| Crystal | Case | Method | Remark | IR intensity gained per cell (single-line equivalent at equal height) [km/mol] |
|---|---|---|---|---|
| Ge(100)-(2×1), with one OH and one H on each dimer, and every OH on the same side of the row | gain peak (mostly the O-H stretch of weakly hydrogen-bonded OH bonded to Ge; the higher in wavenumber of 2 such) in the infrared difference spectrum (after less before, reacting groups only, field normal to the surface, 20 cm-1 line width) of the step O-H* + SiMe3(NMe2) → O-SiMe3* + HNMe2, 1.3 nm² cell | r²SCAN+rVV10 | not checked against measurements; this method's intensities are noisy on Si and Ge, and weak ones by twofold or more; the product may have lower forms | 8.8 |
| (001) face of silicon (2×1 structure, rest of the surface covered with H) | gain peak (mostly the Si-H stretch of SiH bonded to two Si) in the infrared difference spectrum (after less before, reacting groups only, field normal to the surface, 20 cm-1 line width) of the step Cl* + H* → HCl(g) (with both atoms from the first of two neighbouring top atoms that aren't dimerised (SiH-Cl and SiH-H); each site atom also has an outer H), 2.4 nm² cell | r²SCAN+rVV10 | not checked against measurements; this method's intensities are noisy on Si and Ge, and weak ones by twofold or more; the product may have lower forms | 10 |
| hydroxylated (111) surface of bixbyite In$_2$O$_3$ with a bridging OH density of 3.4 nm⁻² | gain peak (mostly the O-H stretch of OH bonded to Hf and In) in the infrared difference spectrum (after less before, reacting groups only, field normal to the surface, 20 cm-1 line width) of the step O-H* + HfCl4 → O-HfCl3* + HCl, 1.8 nm² cell | r²SCAN+rVV10 | not checked against measurements; the product may have lower forms | 2.2 |
| hydroxylated monoclinic HfO2(001), with 7.6 bridging OH per nm² | gain peak (mostly the symmetric C-H stretch of CH3 bonded to Si) in the infrared difference spectrum (after less before, reacting groups only, field normal to the surface, 20 cm-1 line width) of the step O-H* + SiMe3(NMe2) → O-SiMe3* + HNMe2, 1.1 nm² cell | r²SCAN+rVV10 | not checked against measurements; the product may have lower forms | 1.2 |
| β-Si$_3$N$_4$(0001) functionalized with NH$_2$ at 6.0/nm² and NH at 6.0/nm² | gain peak (mostly the C-H stretch of CH3 bonded to N) in the infrared difference spectrum (after less before, reacting groups only, field normal to the surface, 20 cm-1 line width) of the step N-H* + SiMe2(NMe2)2 → N-SiMe2(NMe2)* + HNMe2, 1.5 nm² cell | r²SCAN+rVV10 | not checked against measurements; the product may have lower forms | 100 |
| (101) surface of α-cristobalite SiO$_2$ with 4.9 Q³ silanols/nm² | gain peak (mostly the O-H stretch of hydrogen-bonded OH bonded to Si; the lower in wavenumber of 2 such) in the infrared difference spectrum (after less before, reacting groups only, field normal to the surface, 20 cm-1 line width) of the step O-H* + Hf(MeCp)2Me(OMe) → O-Hf(MeCp)2(OMe)* + CH4, 1.6 nm² cell | r²SCAN+rVV10 | not checked against measurements; the product may have lower forms | 53 |
| pristine Ru(0001) | gain peak (mostly the antisymmetric C-H stretch of CH3 bonded to C) in the infrared difference spectrum (after less before, reacting groups only, field normal to the surface, 20 cm-1 line width) of the step EtSH → SEt* + H* (EtSH dissociates at a bond to H), 1.0 nm² cell | r²SCAN+rVV10 | not checked against measurements; the product may have lower forms | 7.6 |
| α-Al$_2$O$_3$(0001) surface without adsorbates | gain peak (mostly the C-H stretch of CH3 bonded to N; the 3rd highest in wavenumber of 3 such) in the infrared difference spectrum (after less before, reacting groups only, field normal to the surface, 20 cm-1 line width) of the step SiMe3(NMe2) → SiMe3* + NMe2*, 1.4 nm² cell | r²SCAN+rVV10 | not checked against measurements; the product may have lower forms | 2.7 |